hybrid DFT (HSE06) predicts that In2Al2P3Sb (Cm, monoclinic) (with the lattice vectors of Ga2Al2P3Sb) has a calculated direct band gap of 1.133 eV, a Hill shear modulus of 36.07 GPa, an E_Hill of 97.03 GPa, a Poisson's ratio (Hill) of 0.345, a longitudinal sound speed in the polycrystalline material of 5.745 km s⁻¹ and a S-wave velocity of the polycrystalline material of 2.794 km s⁻¹. GW (G0W0 from r²SCAN) predicts that TlAgCdS2 (P2/c, monoclinic) has a calculated direct band gap of 2.589 eV. rVV10 gives C11H17NO3 (P1) (-1.5% uniaxial strain along [001]) a calculated direct band gap of 4.251 eV. GW (G0W0 from PBE) gives carbon dioxide (P4_2/mnm, tetragonal) (under an applied pressure of 6 GPa) (remark: doubtful: the step to a band edge, which was taken from another method's bands, may not hold here) a calculated direct band gap of 11.07 eV. GW (G0W0 from HSE06) predicts that C4H6N2Te2Si (Pmmn, orthorhombic) (under an applied pressure of 1 GPa) has a calculated direct band gap of 5.118 eV. hybrid DFT (HSE06) gives In3Ga2P2As3 (Cm) a calculated direct band gap of 1.101 eV. SOGGA gives CCl3F3Si (C2/m, monoclinic) (under uniaxial strain of +1.6% in the [100] direction) a calculated direct band gap of 6.301 eV. hybrid DFT (HSE06) predicts that Ba2ZrTiO6 (P4/mmm, tetragonal) has a calculated direct band gap of 3.403 eV. hybrid DFT (HSE06) gives Fr2HfH6 (P-3m1, trigonal) a calculated direct band gap of 3.318 eV, a Hill shear modulus of 7.21 GPa, an E_Hill of 17.90 GPa, a single-crystal elastic constant C11 of 27.26 GPa, a single-crystal elastic constant C12 of 9.12 GPa and a single-crystal elastic constant C13 of 5.80 GPa. DFT (LDA) gives Cs2AlGaC4O12 (P-1, triclinic) (under uniaxial strain of -1% in the [100] direction) a calculated direct band gap of 4.065 eV. SOGGA predicts that Ac2S2Te (P-3m1, trigonal) has a calculated direct band gap of 2.419 eV. Experimentally, unstrained SiC (cubic, F-43m) has a smallest direct gap of 6.0 eV (300 K). BLYP+D3 predicts that 36H-SiC (P3m1) (+2.25% shear strain between [0001] and [11-20]) has a calculated direct band gap of 3.179 eV.